| compound | space group | theory | highest polar LO phonon frequency [cm⁻¹] |
|---|---|---|---|
| Bi(SO4)F | C2/m, #12 | DFT (r2SCAN) | 1291 |
| olivine-type Ca2SnS4 | - | r²SCAN and r²SCAN+rVV10 | 406 |